DFT results

An ordered alloy formed by replacing 1 out of every 8 Ga atoms with Be in GaAs (space group F-43m) (neutral Ga7BeAs8 cell of symmetry F-43m, in shear on (111) along [11-2], other stresses relaxed) was studied in r2SCAN, where its Be-As bond length (most elongated bond of this type) under a shear strain of 17.5% equals 2.332 Å, its Be-As bond length (most elongated bond of this type) under a shear strain of 21% equals 2.347 Å, its Be-As bond length (most elongated bond of this type) under a shear strain of 24.5% equals 2.364 Å, its Be-As bond length (most elongated bond of this type) under a shear strain of 28% equals 2.383 Å, its Be-As bond length (most elongated bond of this type) under a shear strain of 31.5% equals 2.403 Å and its Be-As bond length (most elongated bond of this type) under a shear strain of 35% equals 2.426 Å.